DFT results

At the r2SCAN level, WGe2 (I4/mmm) shows a formation enthalpy of 0.13 eV per atom.
At the r2SCAN+U level, Mg35Mn4GeO40 (Cm) shows a formation enthalpy of -2.86 eV per atom.
According to r2SCAN+U, Rh2MoO6 (P4_2/mnm) has a formation enthalpy of -1.43 eV per atom.
At the r2SCAN level, Tl2SiF6 (P-3m1) shows a formation enthalpy of -2.87 eV per atom.
According to r2SCAN, Zr3As (P4/nmm) has a formation enthalpy of -0.53 eV per atom.
According to r2SCAN, Mn7As8 (Fm-3m) has a formation enthalpy of -0.33 eV per atom.
At the r2SCAN+rVV10 level, PbZn31Te32 (Pm) shows a formation enthalpy of -0.51 eV per atom.
At the r2SCAN+rVV10 level, In13N8 (R3m) shows a formation enthalpy of -0.08 eV per atom.
According to r2SCAN, Cr8Se13 (P3) has a formation enthalpy of -0.77 eV per atom.
According to r2SCAN+rVV10, K3SbO (P3m1) has a formation enthalpy of -1.03 eV per atom.
According to r2SCAN, Li12Mg3Hf2Zr7N18 (C2/m) has a formation enthalpy of -1.40 eV per atom.
At the HSE06 level, ordered W0.5Mo0.5Te0.5Se1.5 (Pm) shows a formation enthalpy of -0.57 eV per atom.
According to r2SCAN, NaSr3SbO6 (C2) has a formation enthalpy of -2.33 eV per atom.
At the MS2 level, W4ReSi10 (I4/m) shows a formation enthalpy of -0.19 eV per atom.
According to HSE06, Ti3O3N2 (Cmc2_1) has a formation enthalpy of -2.51 eV per atom.
According to r2SCAN, CoNi4Sb4Te (P3m1) has a formation enthalpy of -0.16 eV per atom.